| compound | space group | method | result | lab value |
|---|---|---|---|---|
| As2 Mn1 O7 Rb1 | P-1 | r²SCAN+U | largest sphere-integrated spin magnetisation 3.36 μB | - |
| Ti4Au3Zn2 | C2/m | DFT-r2SCAN | largest sphere-integrated spin magnetisation 0.72 μB | - |
| CrPd6Bi | P4/mmm | DFT-r2SCAN | largest sphere-integrated spin magnetisation 3.45 μB | - |
| Cu1 Ge2 Mg1 O6 | C2/c | r²SCAN+U | largest sphere-integrated spin magnetisation 0.74 μB | - |
| millerite (nickel sulphide) | - | DFT-r2SCAN | largest sphere-integrated spin magnetisation 0.57 μB | NiS (P63/mmc): ordered moment = 1.5 μB (for Ni, just below the first-order magnetic transition) |
| CrAu5 | Cmmm | DFT-r2SCAN | largest sphere-integrated spin magnetisation 3.83 μB | - |
| Mg1 Mn1 Se2 | R3m | r²SCAN+rVV10 | largest sphere-integrated spin magnetisation 4.27 μB | - |
| Y2CoGeO6 | P21/c | r²SCAN+U | largest sphere-integrated spin magnetisation 2.60 μB; min E(other magnetic orders) − min E(altermagnetic orders) -1.0 meV per magnetic atom | - |
| Co1 Si2 Zr3 | Pnma | DFT-r2SCAN | largest sphere-integrated spin magnetisation 0.63 μB; avg. spin splitting (VBM − 1 eV to VBM) 0.023 eV; mean spin-splitting energy over the first 1 eV of the unoccupied bands 0.026 eV; min E(other magnetic orders) − min E(altermagnetic orders) 2.3 meV per magnetic atom | - |
| szomolnokite (FeSO4·H2O) | C2/c | r²SCAN+U | largest sphere-integrated spin magnetisation 3.47 μB; min E(other magnetic orders) − min E(altermagnetic orders) -2.9 meV per magnetic atom | - |
| Li2Ni3TeO8 | C2/m | r²SCAN+U | largest sphere-integrated spin magnetisation 1.65 μB | - |
| C2 Te1 Y4 | Cmcm | DFT-r2SCAN | largest sphere-integrated spin magnetisation 0.10 μB | - |
| Br4 I2 Rb2 Tc1 | C2/m | r²SCAN+rVV10 | largest sphere-integrated spin magnetisation 2.21 μB | - |
| Ba5 Fe4 S11 | Pmn2_1 | r²SCAN+rVV10 | largest sphere-integrated spin magnetisation 3.46 μB; min E(other magnetic orders) − min E(altermagnetic orders) -15 meV per magnetic atom | - |
| Sr3Cu2O5 | Immm | DFT-r2SCAN | largest sphere-integrated spin magnetisation 0.47 μB | - |
| Cr5 Ga1 | Cmmm | DFT-r2SCAN | largest sphere-integrated spin magnetisation 2.68 μB | - |